DFT results

crystal & system & method & remark & pK_a at 25 °C \\
\hline
[Sc(NH2OH)(H2O)6]³⁺(aq) ⇌ [Sc(NH2O)(H2O)5]²⁺(aq) + H2O(aq) + H⁺(aq) & ligand, in any protonation state: hydroxylamine & ωB97M-V/C-PCM//B3LYP-D4 with no outer waters and a literature proton hydration energy & the same calculation in ωB97M-V/SMD missed its lab check & -8.8 \\
[Y(C6H5O2)(H2O)6]²⁺(aq) + H2O(aq) ⇌ [Y(C6H4O2)(H2O)7]⁺(aq) + H⁺(aq) & ligand, in any protonation state: catecholate & r²SCAN-D4/SMD//B3LYP-D4 with no outer waters and a literature proton hydration energy & the same calculation in ωB97M-V/SMD missed its lab check; the method's mean absolute error on like measurements is 4.0 log units & 6.7 \\
dissociation of [Fe(C6H5O7)(H2O)3]⁻ into [Fe(C6H5O7)(OH)(H2O)2]²⁻ and H⁺ in water & ligand, in any protonation state: citrate & r²SCAN-D4/SMD//B3LYP-D4 with 12 explicit outer waters & the same calculation in ωB97M-V/SMD missed its lab check; the method's mean absolute error on like measurements is 2.6 log units & 8.2 \\